First-principles data

We ran r2SCAN on HSE06 geometries on a nearest-neighbor Al(Ge)–Al(Ge) pair in tetragonal GeO2 (charge 0, spin 1, about Cs symmetry, nucleus: Ge with 6 O at 1.83 to 1.97 Å, 1.97 Å from the atom with the most spin) and found that its ⁷³Ge quadrupolar coupling constant is 18.0 MHz and its N↑ − N↓ in the atom's Voronoi cell is -0.009 electrons.